formula, space group, case, functional, remark, result
Nb2CSeTe, "Cm, monoclinic", -, PBEsol+DMFT, -, maximum long-time d-shell magnetic moment in the paramagnetic phase 0.000 μB; largest instantaneous d-shell magnetic moment 1.692 μB; QP mass enhancement 1.060
TaTiSi, "I4/mmm, tetragonal", -, r²SCAN, -, calculated electronic band gap 0.00 eV
Pt4Pd4ZnAg, "C2/m, monoclinic", -, PBEsol, -, polycrystalline longitudinal elastic wave velocity vl 4.388 km/s; vt (polycrystal) 1.965 km/s; θD^el 269.0 K
Zr3Sn, Pm-3m, -, r²SCAN, without LO-TO splitting, highest-frequency Γ mode without LO–TO splitting 181 cm-1
V3MoS5Se3, "P3m1, trigonal", -, HISS, -, net spin moment 0.25 μB per atom
GaB4As4Sb, Imm2, -, r2SCAN+SOC, -, formation energy 0.03 eV per atom
InFeB2O6, "R-3, rhombohedral", +1% uniaxial strain parallel to [11-20], r2SCAN+rVV10, not the ground state, largest local magnetic moment (spin contribution) 4.131 μB
Co2Ni3Ag, "P4/mmm, tetragonal", -, r²SCAN, -, net spin moment 0.99 μB per atom
MgTaCu2, "Fm-3m, cubic", -, LDA, -, min. optical phonon freq. at Γ (imag. as negative) 143.7 cm-1
Rb2LuAgCl6, "Fm-3m, cubic", -, HSE06, -, ρ_calc 3.680 g cm⁻³; avg. NN distance rNN 2.833 Å; a 10.64 Å; mean distance d_avg of the 6 nearest atoms from the Lu site 2.582 Å
BaSrTa2N2S4, I4mm, -, SevenNet-0 (machine-learned potential), -, min. optical phonon freq. at Γ (imag. as negative) -66.13 cm-1
ordered In0.25Ga0.75Sb, "Pmm2, orthorhombic", -, PET-OMat-S (machine-learned potential), -, average volume per atom 31.6 Å³ per atom
CsCl-type RhIn, Pm-3m, -1% biaxial strain in the (001) plane, SevenNet-0 (machine-learned potential), without LO-TO splitting, highest-frequency Γ mode without LO–TO splitting 156 cm-1
Ti3CuN2, "P6_3/mmc, hexagonal", constrained to the Ti3ZnN2 lattice, HSE06, -, calculated electronic band gap 0.00 eV
Ti2TaVMn, "Fmm2, orthorhombic", -, BLYP, -, net spin moment 0.00 μB per atom
Mg6SiAl, "P4/mmm, tetragonal", -, optB88-vdW, -, average volume per atom 20.0 Å³ per atom